Simulation summary

[r²SCAN] SrCdO2 (Pnma): lowest optical phonon frequency at Γ (imaginary shown as negative) = 61.82 cm-1
[MS1] Er2SbO2 (I4/mmm): V/N = 19 Å³ per atom
[LDA] KRb2P (Fm-3m) (remark: doubtful: it includes the strain energy of another functional's geometry): heat of formation = -0.3 eV atom⁻¹
[GGA-PBEsol] MgLaPd2Si (I-4m2): lowest optical phonon frequency at Γ (imaginary shown as negative) = 73.47 cm-1, e-ph resistivity at 300 K (I ∥ ab) = 41.41 μΩ-cm, ρ_c (phonon-limited, 300 K) = 113.5 μΩ-cm, λ_e-ph = 0.765, electron mean free path at 300 K = 2.975 nm
[PET-MAD-S 1.6 (machine-learned potential)] Sn2Pt2S7Te (Cm), shear strain of +5.4% between the [001] and [010] directions: E(ε) − E(0) = 4.427 meV atom⁻¹, shear stress = 1.125 GPa
[HSE] Lu2GeMoO8 (I-4), keeping the La2GeMoO8 lattice: average distance from each atom to its closest neighbor = 1.907 Å, ⟨d_NN⟩ (Lu site, 8-fold coordination) = 2.484 Å
[r²SCAN] NbPt2 (Immm), -0.8% (001) biaxial strain: largest Nb–ligand distance in the first coordination shell = 2.882 Å, strain perpendicular to the (001) plane = 0.668 %
[GW (G0W0 from HSE06)] Mg2CdZn3Te6 (P3m1): calculated minimum direct energy gap = 2.555 eV
[r2SCAN+rVV10] MgPbSeS (P1): directionally averaged hole effective mass (harmonic mean) = 0.694 m₀
[r2SCAN-L] Hf2PdIr (Fm-3m), keeping the Hf2MnIr lattice: DOS within ~0.2 eV of E_F = 0.731 states/eV per atom
[r2SCAN+SOC] MgAg2SiSe4 (I-42m) (remark: doubtful): directionally averaged hole effective mass (harmonic mean) = 0.391 m₀
[r²SCAN] CdHfN2 (R-3m), +1.6% biaxial strain in the (0001) plane: E(ε) − E(0) = 8.917 meV atom⁻¹, direction-averaged in-plane stress σ_ip (positive for tension) = 6.893 GPa
[DD-RSH-CAM] silicon tetrahydride (SiH4) (I-43m): calculated band gap = 10.7 eV
[LDA] Al5P3Sb2 (R3m), -4.5% biaxial strain in the (10-10) plane, other dimensions held: calculated band gap = 0.0 eV
[HSE] HfZr2TiN4 (Cmmm): DOS within ~0.2 eV of E_F = 0.273 states/eV per atom
[r²SCAN] AuAlS2 (R-3m): stiffness matrix element C13 = 51.79 GPa, stiffness matrix element C33 = 352.1 GPa, stiffness matrix element C44 = 13.93 GPa, ν (Hill average) = 0.332, longitudinal wave velocity of the polycrystalline aggregate = 4.641 km s⁻¹, polycrystalline shear wave velocity = 2.329 km s⁻¹
[HSE] calcium magnesium dioxide (CaMgO2) (Pmmn), +2.4% (001) biaxial strain: calculated minimum direct energy gap = 5.571 eV
[GGA-PBEsol] ScInAuAl (Pmmm), on the lattice of ScInGaAl (remark: without LO-TO splitting): highest Γ-point phonon frequency = 286 cm-1
[r²SCAN] LaYRu2Co2B4 (C222): V/N = 14 Å³ per atom
[SOGGA11] silver orthothiophosphate (Ag3PS4) (P-43m), +1% (111) biaxial strain (remark: without LO-TO splitting): highest Γ-point phonon frequency = 438 cm-1
[HISS] EuLaPd2Sb2 (P-3m1): V/N = 26 Å³ per atom
[GGA-PBEsol] Hf3GeO8 (I-42m): lowest optical phonon frequency at Γ (imaginary shown as negative) = 92.32 cm-1
[SevenNet-0 (machine-learned potential)] Cu2CdHfSe2Te2 (Fmm2), +1% (001) biaxial strain: V/N = 28 Å³ per atom
[PET-OMat-S+D3(BJ) (machine-learned potential)] BaAg2SnS2Se2 (C2), -1% biaxial strain in the (001) plane: E(ε) − E(0) = 0.876 meV atom⁻¹, direction-averaged in-plane stress σ_ip (positive for tension) = -0.530 GPa
[vdW-DF-C09] wurtzite mercury(II) sulfide: heat of formation = -0.4 eV atom⁻¹; vs expt.: HgS (phase not stated): formation enthalpy = -58.2 kJ/mol (298 K)
[r²SCAN] Sc3AlN4 (C2/m) (remark: without LO-TO splitting): highest Γ-point phonon frequency = 683 cm-1
[GGA-PBEsol] KTlInTaSe4 (I222): polycrystalline shear wave velocity = 1.038 km s⁻¹, θ_D from the mean sound velocity = 112.3 K
[DD-r2SCANH] SrSiTeO6 (P-6c2): calculated band gap = 7.1 eV
[LDA] Zr2TiSSe5 (Cm), at p = 0.5 GPa: DOS within ~0.2 eV of E_F = 0.188 states/eV per atom
[GGA-PBEsol] BeHg2Zn2S5 (R3m) (remark: doubtful): average high-frequency dielectric constant = 7.575, average κ_L at 300 K = 2.002 W m-1 K-1, phonon thermal conductivity perpendicular to the c-axis at 300 K = 2.702 W m-1 K-1, lattice thermal conductivity κ_L along c at 300 K = 0.600 W m-1 K-1, κ_l,avg (300 K, no isotope scattering) = 2.047 W m-1 K-1, direction-averaged n(0) = 2.752
[DD-RSH-CAM] wurtzite BeO (P63mc), +2% biaxial strain in the (10-10) plane, other dimensions held: calculated minimum direct energy gap = 11.42 eV; vs expt.: unstrained BeO (P63mc): band gap = 10.6 eV
[r2SCAN+D3(BJ)-ATM] Li3NbO4 (I4/mmm), +1.5% biaxial strain in the (110) plane: lowest optical phonon frequency at Γ (imaginary shown as negative) = -159.6 cm-1, average high-frequency dielectric constant = 4.502, direction-averaged n(0) = 2.122